DFT results

revPBE run on WTe2 (tungsten ditelluride) [No. 31] (remark: it relaxed far from the starting structure) finished: spin magnetic moment μ_S on the tungsten atom = 0.00 Bohr magnetons
revPBE run on monoclinic violet tungsten oxide finished: spin magnetic moment μ_S on the tungsten atom = 0.00 Bohr magnetons
DFT (LDA) run on W10O29 [P2/m] finished: spin magnetic moment μ_S on the tungsten atom = 0.00 Bohr magnetons